The V_Rh^{0} defect (site 3 of 3) in La2Rh4InSn3 [P-4m2, No. 115] (supercell size: 30 atoms) was studied in rev-vdW-DF2, where its DOS within ~0.4 eV of E_F equals 0.723 states/eV per atom.
Within optPBE-vdW, CoRhSb4 [Pc, No. 7] is found to have a DOS within ~0.4 eV of E_F of 0.257 states/eV per atom.
Within BEEF-vdW, ZrCoC [P-62m, No. 189] is found to have a DOS within ~0.4 eV of E_F of 0.479 states/eV per atom, a spin polarization near the Fermi level of -15.00 % and a largest on-site spin moment of 0.917 Bohr magnetons.
Within r2SCAN, niobium-site vanadium (site 1 of 2) in Hf2ZrNb2S10 [P3m1, No. 156] (1/6 substitution) is found to have a DOS within ~0.4 eV of E_F of 0.226 states/eV per atom, a spin polarization near the Fermi level of 8.34 %, a M_tot per cell of 1.12 Bohr magnetons and a largest on-site spin moment of 2.026 Bohr magnetons.
Within LDA, the Fe_Al defect in Y3RhIn2Al3 [P31m, No. 157] (1/9 substitution) is found to have a DOS within ~0.4 eV of E_F of 0.587 states/eV per atom, a spin polarization near the Fermi level of -11.87 %, a M_tot per cell of 3.101 Bohr magnetons and a largest on-site spin moment of 2.614 Bohr magnetons.
V15Co [Cmmm] was studied in HSEsol (remark: doubtful: it relaxed to a cell whose proportions differ from the given one's by over 8%), where its DOS within ~0.4 eV of E_F equals 0.887 states/eV per atom.
Within PBEsol, VPd6Sb [P4/mmm] is found to have a DOS within ~0.4 eV of E_F of 0.810 states/eV per atom, a spin polarization near the Fermi level of 42.66 % and a largest on-site spin moment of 1.283 Bohr magnetons.
Ta2HfVC3 [P1, No. 1] was studied in TM, where its DOS within ~0.4 eV of E_F equals 0.409 states/eV per atom.
Within r2SCAN+rVV10, FeRh2Pt [P4/mmm, No. 123] is found to have a DOS within ~0.4 eV of E_F of 0.710 states/eV per atom, a spin polarization near the Fermi level of 8.68 % and a largest on-site spin moment of 3.437 Bohr magnetons.
Within LDA, the Ge_Al defect (next to 2 Al) in Y3CuAl3 [P-1, No. 2] (1/12 substitution) is found to have a DOS within ~0.4 eV of E_F of 0.856 states/eV per atom.
Within r2SCAN+D3(BJ), the Mg_In defect in Ti2InN [P63/mmc, No. 194] (1/8 substitution) is found to have a DOS within ~0.4 eV of E_F of 0.481 states/eV per atom.
Within PBEsol, the As_Sb defect (site 2 of 3) in La2MnPd3Sb4 [C222, No. 21] (1/12 substitution) (remark: not the ground state) is found to have a DOS within ~0.4 eV of E_F of 0.546 states/eV per atom, a spin polarization near the Fermi level of -28.25 %, a M_tot per cell of 11.32 Bohr magnetons and a largest on-site spin moment of 3.559 Bohr magnetons.
Within HSE06, NbW2Mo [Fm-3m, No. 225] is found to have a DOS within ~0.4 eV of E_F of 0.347 states/eV per atom, a G_Hill of 122.6 GPa, an aggregate Young's modulus Y (VRH) of 321.2 GPa, an elastic constant C11 of 497.9 GPa, an elastic constant C12 of 174.5 GPa and an elastic constant C44 of 101.7 GPa.
The Ga_Al defect (4-fold site) in PdAl4Si [R-3m, No. 166] (1/16 substitution) was studied in N12 (remark: doubtful), where its DOS within ~0.4 eV of E_F equals 0.336 states/eV per atom.
The Bi_Sn defect (site 1 of 5) in Sn5Ge11 [Cm, No. 8] (1/15 substitution) was studied in HSE06 (remark: doubtful), where its DOS within ~0.4 eV of E_F equals 0.114 states/eV per atom.
Within PBEsol, P substituting for C (site 1 of 2) in GeSiC [Cm] (1 in 12) is found to have a DOS within ~0.4 eV of E_F of 0.165 states/eV per atom.
The Pt_Pd defect in SrPd4Al8 [C2/m, No. 12] (1/8 substitution) was studied in HSE06, where its DOS within ~0.4 eV of E_F equals 0.235 states/eV per atom.
Within r2SCAN, the V_Ge^{0} defect in CaCu2GaGe [Imm2, No. 44] (supercell size: 25 atoms) is found to have a DOS within ~0.4 eV of E_F of 0.373 states/eV per atom.
Within BEEF-vdW, Ca4CuAg3Co2O4S4 [C222, No. 21] (remark: doubtful: the average over energy may be far from the value at the Fermi level itself, and can even change the other way) is found to have a DOS within ~0.4 eV of E_F of 0.412 states/eV per atom.
The B_S defect in B1 scandium monosulphide (6.25% B-doped) was studied in HSE12s, where its DOS within ~0.4 eV of E_F equals 0.435 states/eV per atom.
Within HSE06, Ta5Mo [P4/mmm, No. 123] is found to have a DOS within ~0.4 eV of E_F of 0.949 states/eV per atom.
The Sn_In defect in InGa3N2As2 [Cmm2, No. 35] (1/4 substitution) was studied in PBEsol, where its DOS within ~0.4 eV of E_F equals 0.125 states/eV per atom.
Within HSE06, MgW2O6 [Pmn21, No. 31] is found to have a DOS within ~0.4 eV of E_F of 0.267 states/eV per atom.
A neutral Mg-on-Y antisite in MgY3N [Pm-3m] (40-atom cell) was studied in AM05, where its DOS within ~0.4 eV of E_F equals 0.851 states/eV per atom.